crystal; case; method; remark; core-level C 1s binding-energy shift (relative to C bonded to 3 H and C in gaseous Si(nPr)Cl3) [eV]
amorphous SiO2 surface with OH at an areal density of 4.1 nm⁻²; "C atom (in C3H7ClSi; bonded to 3 H and C) of the adsorbed product of the step O-H* + O-Si(nPr)Cl2* → (O)2Si(nPr)Cl* + HCl (earlier: Si(nPr)Cl3 binds at O-H and loses Cl as HCl), at a coverage of 0.69/nm²"; PBEsol ΔSCF on r²SCAN+rVV10 geometries; "not checked against measurements; one small patch, and a learned potential made the glass; the surface is metastable, as it has a lower form; the product may have lower forms"; -0.46